DFT results

| Crystal | System | Method | Remark | Mean effective coordination number of Gd | Mean bond length of Gd [Å] | Mean Bader charge of Gd [e] | Shortest distance from Gd to Gd [Å] | Shortest distance from Gd to O vacancy [Å] | Mean change in the bond vectors far from the dopants [Å] |
|---|---|---|---|---|---|---|---|---|---|
| a free-standing (100) film of 6 cation layers cut from polar orthorhombic (Pca21) ZrO2 | polar axis c, 1×2 cell, bare, doped with 2 Gd for Zr and 1 O vacancy per 51 Å² cell, dopants in the second cation layer | r²SCAN+rVV10 | not checked against measurements; the doped film is only metastable | 6.0 | 2.268 | 2.08 | 3.70 | 1.98 | 0.03 |